First-principles data

amorphous Al<sub>2</sub>O<sub>3</sub> bearing 7.2 OH groups per square nanometer, surface O atom (bonded to 3 Al; accepting an H bond from O; 3.0 Å below the adsorbate-free surface's top heavy atom) beside intact adsorbed SiF4, adsorbate coverage of 0.90 per nm² | r²SCAN+rVV10 (remark: one small patch, and a learned potential made the glass; the surface is metastable, as it has a lower form; a bond of the surface opens) | smallest bond length d(O–Al): 1.77 Å | maximum bond distance r<sub>max</sub>(O–Al): 1.89 Å | H···acceptor distance of the hydrogen bond accepted from O: 1.68 Å